K$_{2}$HAsO$_{4}$·6H$_{2}$O (Cc, No. 9) by r²SCAN => largest Pockels coefficient 2.13 pm/V, largest n3r 6.74 pm/V, largest n3r over the permittivity along the field 1.27 pm/V
Ga$_{2}$Ge$_{2}$O$_{7}$ (C2/m, No. 12), free carriers (electrons) by r2SCAN + spin-orbit coupling => Seebeck coefficient at 600 K (doping 1e+18 per cm³) -422 μV/K, Seebeck coefficient at 600 K (doping 1e+19 per cm³) -230 μV/K, Seebeck coefficient at 600 K (doping 1e+20 per cm³) -80 μV/K
Cu$_{2}$ZrS$_{3}$ (C2/m, No. 12), free holes by r2SCAN + spin-orbit coupling (remark: The undoped crystal's own electrons and holes change the coefficient by 10 μV/K or more up to 10¹⁸ per cm³ at 600 K and up to 10¹⁹ at 900 K, and the second set's often at heavier doping and lower temperature too. Those values, of which some even have their sign reversed, hang on the gap, and on giving electrons and holes the same relaxation time. r2SCAN usually makes a gap too narrow. HSE06 gives these bands a gap of 1.39 eV) => highest power factor over relaxation time (300 K) 12 ×10¹⁰ W/(m K² s), highest power factor over relaxation time (600 K) 29 ×10¹⁰ W/(m K² s), highest power factor over relaxation time (900 K) 42 ×10¹⁰ W/(m K² s)
Zr2Pd2AlBi (I-42d) by r²SCAN => strongest infrared line 200 cm-1, strongest infrared line's intensity 346 km/mol, total infrared intensity 1222 km/mol, highest polar longitudinal frequency 277 cm-1
zero-dimensional perovskite Cs$_{4}$PbBr$_{6}$ (R$\bar{3}$c, No. 167) by r2SCAN+rVV10 => vibrational free energy (50 K) 10 meV/atom, vibrational free energy (100 K) -2 meV/atom, vibrational free energy (200 K) -42 meV/atom, vibrational free energy (298 K) -93 meV/atom, vibrational free energy (600 K) -297 meV/atom, vibrational free energy (1000 K) -628 meV/atom
ZnInPS (R3m, No. 160), free holes by HSE06 + spin-orbit coupling => Seebeck coefficient at 300 K (doping 1e+18 per cm³) 443 μV/K, Seebeck coefficient at 300 K (doping 1e+19 per cm³) 259 μV/K, Seebeck coefficient at 300 K (doping 1e+20 per cm³) 130 μV/K, Seebeck coefficient at 300 K (doping 1e+21 per cm³) 38 μV/K
Ag3HfF8 (Pm-3m) by r²SCAN (remark: has imaginary modes; may be too low, without LO-TO splitting) => highest phonon frequency 509 cm-1
beta-BiKP2Se6 by r2SCAN+rVV10 => mean phonon frequency (K) 105 cm-1, mean phonon frequency (Bi) 62 cm-1, mean phonon frequency (P) 375 cm-1, mean phonon frequency (Se) 131 cm-1
monoclinic KBiP2S6 (P2_1) by r²SCAN => mean phonon frequency (K) 95 cm-1, mean phonon frequency (Bi) 65 cm-1, mean phonon frequency (P) 407 cm-1, mean phonon frequency (S) 231 cm-1
CaMg$_{2}$Ga$_{2}$N$_{4}$ (Cm, No. 8), free carriers (electrons) by HSE06 + spin-orbit coupling => Seebeck coefficient at 300 K (doping 1e+18 per cm³) -306 μV/K, Seebeck coefficient at 300 K (doping 1e+19 per cm³) -130 μV/K, Seebeck coefficient at 300 K (doping 1e+20 per cm³) -34 μV/K
Y$_{2}$Ti$_{2}$O$_{7}$ (Cmc2$_{1}$, No. 36), free carriers (electrons) by HSE06 + spin-orbit coupling => Seebeck coefficient at 900 K (doping 1e+18 per cm³) -784 μV/K, Seebeck coefficient at 900 K (doping 1e+19 per cm³) -586 μV/K, Seebeck coefficient at 900 K (doping 1e+20 per cm³) -387 μV/K, Seebeck coefficient at 900 K (doping 1e+21 per cm³) -184 μV/K
AgCuIn$_{2}$S$_{4}$ (I$\bar{4}$2m, No. 121) by r²SCAN => rms displacement along one axis at 0 K (Ag) 0.055 Å, rms displacement along one axis at 0 K (Cu) 0.056 Å, rms displacement along one axis at 0 K (In) 0.042 Å, rms displacement along one axis at 0 K (S) 0.053 Å